## CuGe3La2Ni4 (P-4m2)
DFT (r2SCAN) results
imaginary part of the interband dielectric function at 0.5 eV: 76
imaginary part of the interband dielectric function at 0.75 eV: 31
imaginary part of the interband dielectric function at 1 eV: 23
imaginary part of the interband dielectric function at 1.25 eV: 21
imaginary part of the interband dielectric function at 1.5 eV: 17
imaginary part of the interband dielectric function at 2 eV: 17

## BaBiSn2 (Cmcm)
r2SCAN+rVV10 results
imaginary part of the interband dielectric function at 3 eV: 12
imaginary part of the interband dielectric function at 5 eV: 5.3